{"formula": "amorphous In-Zn-O with In:Zn = 1:2", "case": "Zn atom (bonded to 4 O; to 5 O without the defect; 3.26 Å from the defect) at an O vacancy (charge +2; the missing O was bonded to 2 In and 2 Zn; nearest metals In at 2.4 Å, In at 2.4 Å, Zn at 2.5 Å, Zn at 2.5 Å and Zn at 2.8 Å)", "xc": "r²SCAN", "remark": "not checked against measurements; a learned potential made the glass; includes a lasting rearrangement of the glass; without the cell's charged background, about 0.2 eV higher per unit of positive charge; with the core hole its sign may differ", "initial-state Zn 1s binding-energy shift (relative to its element's mean in the defect-free film) [eV]": -0.29, "initial-state Zn 1s binding-energy shift (relative to the same atom without the defect) [eV]": -0.14}
{"formula": "amorphous In-Zn-O with In:Zn = 1:3", "case": "Zn atom (bonded to 4 O and 1 H; to 5 O without the defect; 2.16 Å from the defect) at an O vacancy holding two H (charge +2; as one H on metal and a hydroxyl; the missing O was bonded to 1 In and 3 Zn; nearest metals In at 1.9 Å, Zn at 2.2 Å, Zn at 2.2 Å, Zn at 2.3 Å and In at 3.3 Å)", "xc": "r²SCAN", "remark": "not checked against measurements; a learned potential made the glass; without the cell's charged background, about 0.2 eV higher per unit of positive charge; with the core hole its sign may differ", "initial-state Zn 1s binding-energy shift (relative to its element's mean in the defect-free film) [eV]": 0.05, "initial-state Zn 1s binding-energy shift (relative to the same atom without the defect) [eV]": 0.41}
{"formula": "amorphous InGaZnO4 of low density (4.75 g/cm³)", "case": "Zn atom (bonded to 4 O; 3.17 Å from the defect) at an O vacancy holding two H (charge 0; as two H on metals; the missing O was bonded to 1 In and 3 Zn; nearest metals Zn at 1.8 Å, In at 1.9 Å, Zn at 2.0 Å, Zn at 3.2 Å and Zn at 3.2 Å)", "xc": "r²SCAN", "remark": "not checked against measurements; a learned potential made the glass; includes a lasting rearrangement of the glass; with the core hole its sign may differ", "initial-state Zn 1s binding-energy shift (relative to its element's mean in the defect-free film) [eV]": -0.07, "initial-state Zn 1s binding-energy shift (relative to the same atom without the defect) [eV]": -0.05}
{"formula": "amorphous Ga-Zn-O with Ga:Zn = 1:5", "case": "Zn atom (neighbours O at 1.86 and 1.92 Å; H at 1.67 and 2.10 Å; nearest metal Zn at 2.82 Å; 1.59 Å from the defect) at an O vacancy holding two H (charge 0; as two H on metals; the missing O was bonded to 1 Ga and 3 Zn; nearest metals Zn at 1.6 Å, Ga at 2.0 Å, Zn at 2.2 Å, Zn at 2.3 Å and Ga at 3.3 Å)", "xc": "r²SCAN", "remark": "not checked against measurements; a learned potential made the glass; with the core hole its sign may differ", "initial-state Zn 1s binding-energy shift (relative to its element's mean in the defect-free film) [eV]": 1.07, "initial-state Zn 1s binding-energy shift (relative to the same atom without the defect) [eV]": 0.67}